Calculated properties

A surface O atom (bonded to 2 Hf, and to Hf of the adsorbate; 0.2 Å below the adsorbate-free surface's top heavy atom) beside the adsorbed product of the step O-H* + (O)2Hf(NMe2)2* → (O)3Hf(NMe2)* + HNMe2 (earlier: Hf(NMe2)4 binds at O-H and loses NMe2 as HNMe2, then the grafted group loses NMe2 as HNMe2 to another O-H) on hydroxylated monoclinic HfO2(001), with 7.6 bridging OH per nm² (coverage 0.95 per nm²) was studied in r²SCAN ΔSCF on r²SCAN+rVV10 geometries (remark: its lab check passed, but had no case like this; the product may have lower forms), where its EB(O 1s) (adsorbate-free surface E_vac = 0, calibrated to one experimental line) equals 535.48 eV, its ΔEB(O 1s) relative to the substrate line equals 0.17 eV, its O 1s initial-state shift vs. the substrate line equals 0.03 eV and its relaxation contribution to the O 1s chemical shift with respect to the substrate peak equals 0.14 eV. the bond-breaking step RuCl₄* → RuCl₃* + Cl* on chlorine-precovered ruthenium (0001), 5.9 Cl nm⁻² (1.02 nm² surface supercell) was studied in r²SCAN+rVV10//rev-vdW-DF2 (remark: the same calculation in rev-vdW-DF2 missed its lab check on clean surfaces' barriers; the barrier may be too high, as the path starts above the reactants' lowest state; any barrier to entering the layer is left out; only an estimate, as no saddle converged; may be bound too weakly, as this method favours another spin), where its apparent activation energy relative to the gas-phase reactant equals -2.55 eV. Within HSE06, Zn-site Pd (Pd_Zn) in zinc-blende ZnSe [F4̄3m] is found to have a nearest-neighbor Pd-Se distance (charge state +1) of 2.46 angstrom, an off-center displacement of Pd (charge state +1) of 0.06 angstrom, a nearest-neighbor Pd-Se distance (charge state 0) of 2.46 angstrom, an off-center displacement of Pd (charge state 0) of 0.21 angstrom, a nearest-neighbor Pd-Se distance (charge state -1) of 2.48 angstrom and an off-center displacement of Pd (charge state -1) of 0.04 angstrom. the reaction Ti(N(CH3)2)2Cl2(g) + 4 SiH3N(CH3)2(g) → TiSi2(s) + 6 CH3NCH2(g) + 2 SiH3Cl(g) + 6 H2(g) was studied in CCSD(T) with measured sublimation enthalpies and rev-vdW-DF2's formation energy of the solid, where its ΔH_298K for the reaction equals 7.35 eV. Within LAK on r²SCAN geometries, c-BN:Si (F-43m) with Si_N on 3.12% of N sites, 2.7×10²¹ cm⁻³ (regular array of uncharged dopant atoms, r2SCAN-optimized cell of the undoped host, site point group 3m, spin-orbit effects omitted) (remark: not checked against measurements; another form is close in energy, and other methods may prefer it) is found to have a computed mean energy of the second-lowest majority-spin in-gap impurity band relative to the VBM of 1.84 eV, a computed onset of the second-lowest majority-spin impurity band in the band gap above the VBM of 1.66 eV, a computed top of the second-lowest in-gap impurity band (majority spin) vs. VBM of 2.07 eV, a filling of the second-lowest spin-majority impurity band within the gap of 100 %, an on-site Si contribution to the second-lowest majority-channel impurity band in the forbidden gap of 26 % and a proportion of the second-lowest in-gap impurity band localised on the neighbours of Si (majority spin) of 31 %. Within LAK on r²SCAN geometries, an O atom (bonded to 3 In and 1 Ga; 3.48 Å from the defect) at interstitial H (charge -1; as a hydroxyl; nearest metals Ga at 2.4 Å, Zn at 2.5 Å, In at 2.6 Å, In at 2.8 Å and In at 2.9 Å) in amorphous indium gallium zinc oxide with an atomic ratio of In:Ga:Zn = 3:1:1 (remark: such values missed their lab check; a learned potential made the glass; it may ionize in a larger cell; metals trap two of the electrons, and in HSE06 such forms are almost never as stable as charge +1; includes a lasting rearrangement of the glass; the sign means little, as η is near 1) is found to have a nuclear quadrupole coupling constant C_Q of ¹⁷O of -1.46 MHz. MoO₂Cl₂ adsorbed on the clean adatom–rest-atom reconstructed Si(111)-(2×2) surface (coverage 0.65 per nm², reacted: split into MoO2Cl (on Si) and Cl (on Si), 1 Mo-Cl bond opened) was studied in RPBE-D3//r²SCAN+rVV10 (remark: the same calculation in r2SCAN+rVV10 missed its lab check; other products may be lower), where its energy change on reactive adsorption of the gas-phase molecule (negative if exothermic) equals -3.14 eV. the aqueous cleavage of the Si-O bond of Si(GeH3)3-OH (a cluster model of SiGe) by OH⁻ (3 further explicit waters, etchant at 1 mol/L, associative path) was studied in r²SCAN-D4/SMD//B3LYP-D4 (remark: this method missed its lab check), where its free energy of activation ΔG_act (25 °C, max. rise from reactants or any prior minimum) equals 57.6 kJ mol⁻¹ and its log10 of the Eyring rate constant per bond (s⁻¹) at 25 °C and 1 M etchant equals 2.7.